DFT results

We ran DFT (r2SCAN) on Sc4SiTe2Se in P2/m and found that its 3d orbital population per Sc atom (occupied states) is 1.9, its mean energy of the filled scandium 3d states measured from the Fermi level is -2.74 eV, its 3p orbital population per Si atom (occupied states) is 3.4, its mean energy of the filled silicon 3p states measured from the Fermi level is -2.26 eV, its 5s orbital population per Te atom (occupied states) is 1.7 and its mean energy of the filled tellurium 5s states measured from the Fermi level is -12.37 eV.
We ran r2SCAN+rVV10 on NaGa₅I₆ in C2/m, no. 12 and found that its 4s orbital population per Ga atom (occupied states) is 1.9, its gallium 4s band centre (filled states only, valence band top at zero) is -3.94 eV, its 4p orbital population per Ga atom (occupied states) is 1.1, its 5p orbital population per I atom (occupied states) is 5.2 and its iodine 5p band centre (filled states only, valence band top at zero) is -2.66 eV.
When KZnAs in P-6m2 is calculated with r2SCAN+rVV10, the 4p orbital population per As atom (occupied states) is 4.7 and the arsenic 4p band centre (filled states only, valence band top at zero) is -2.10 eV.
We ran r2SCAN+rVV10 on Pd₂TiTe₆ in C2/m, no. 12 and found that its 5p orbital population per Te atom (occupied states) is 4.2 and its mean energy of the filled tellurium 5p states measured from the Fermi level is -3.08 eV.